## ordered CdSe0.8S0.2 (space group No. 156)
r2SCAN+rVV10 results
G: 14.3 GPa
modulus of elasticity: 39.5 GPa
Poisson's ratio (μ): 0.38
ρ_calc: 5.45 g/cm^3
bulk modulus B: 55.4 GPa
universal anisotropy index A^U: 0.23

## Rb2GeO3 (space group No. 14)
r2SCAN shifted to the HSE06 gap results
n(0): 1.62
electronic part of the relative permittivity (ε_el): 2.61
n at 589 nm: 1.64
birefringence Δn at long wavelengths: 0.024
birefringence Δn at 589 nm: 0.025
Abbe no.: 46

## MnPd5Au6 (space group No. 65)
r²SCAN results
plasma energy ħω_p: 5.62 eV
RMS Fermi velocity: 7.05 ×10⁵ m/s
ρλ: 12.1 ×10⁻¹⁶ Ω m²
lowest Drude plasma frequency: 4.99 eV
max. plasma freq.: 5.95 eV
ρλ along the most favorable axis: 10.8 ×10⁻¹⁶ Ω m²

## Mn3SnO8 (space group No. 166)
r2SCAN+U results
m_e*: 2.20 m_e